DFT results

Compound & Theory & Remark & Result \\
\hline
Pm$\bar{3}$n V$_{3}$Sn (111)/P$\bar{3}$m1 Pd$_{3}$P$_{2}$S$_{8}$ (0001) interface & r²SCAN+rVV10 with HSE06 band edges & this method failed a lab check: a barrier's change between two metals on one substrate & n-type Schottky barrier height 0.93 eV; p-type Schottky barrier height 1.59 eV \\
Pm-3m LaPd3(111) on P-6m2 InSe(0001) & r²SCAN+rVV10 with HSE06 band edges & this method failed a lab check: a barrier's change between two metals on one substrate & n-type Schottky barrier height 0.32 eV; p-type Schottky barrier height 0.78 eV \\
NbTi–Al$_{2}$O$_{3}$ interface & r²SCAN & a learned potential made the glass & separated-electrode WF 3.711 eV; work of separation W$_{sep}$ without relaxation 3.471 J m⁻² \\
crystalline NbTi–ZrO$_{2}$ interface, interfacial oxygen 7 nm⁻² & r²SCAN & a learned potential made the glass; this method failed its lab check & effective work function 3.538 eV \\